Simulation summary

Q: What does vdW-DF2 give for a (110)-oriented surface of PbSr$_{3}$Te$_{4}$ (P4/mmm) (16.4 Å film)?
A: The VBM depth below vacuum is 4.87 eV.

Q: What does r2SCAN give for a (11-20)-oriented surface of ordered AlP$_{0.4}$Sb$_{0.6}$ (R3m) (8.3 Å film)?
A: The VBM depth below vacuum is 5.33 eV.